First-principles data

crystal  space group  case  method  electronic DOS in a window of about ±0.2 eV centered on the Fermi energy [states/eV per atom]  E_strained − E_unstrained [meV/atom]  σ (uniaxial, tension positive) [GPa]
AlGa4N2As3  #160  uniaxial [1-100] strain of +2%, laterally clamped  r2SCAN meta-GGA  0.060  2.843  2.371